formula, symmetry, functional, result
C₅H₇N₉, Pc, r2SCAN+rVV10, VB1–VB2 splitting 0.00 eV
KAmO3, Pm-3m, r²SCAN, number of 2p electrons per oxygen atom in filled states 4.6; barycentre of the filled part of the O 2p band referenced to the valence band edge E_v -2.41 eV
Mg₂Pt₅Ga, Pbam, r²SCAN, zz component of the Mg electric-field-gradient tensor in its principal axis system 0.41 ×10²¹ V/m²; electric field gradient asymmetry η at the magnesium nucleus 0.97; magnitude of C_Q(Mg) 1.97 MHz; highest Mg NQR frequency 0.522 MHz; zz component of the Ga electric-field-gradient tensor in its principal axis system 4.92 ×10²¹ V/m²; electric field gradient asymmetry η at the gallium nucleus 0.00
A15 V3Ge, Pm-3n, r²SCAN, average Bader charge of V 0.47 e; average Bader charge of Ge -1.41 e
Cs₃PdAu₂Br₉, P3̄m1, r2SCAN+rVV10, number of 4p electrons per bromine atom in filled states 5.5; centre of gravity of the occupied Br 4p states with respect to the Fermi energy -2.56 eV
Ba₅Co₅O₁₄, C2, r2SCAN+U, net magnetization 0.38 μB per atom
CaNiSi, C2/m, r²SCAN, shortest Ni–Si distance 2.26 angstrom; shortest Ca–Ni distance 2.80 angstrom
LiZrNiAl, F4̄3m, r²SCAN, "E_g (r2SCAN, no SOC) 0.88 eV"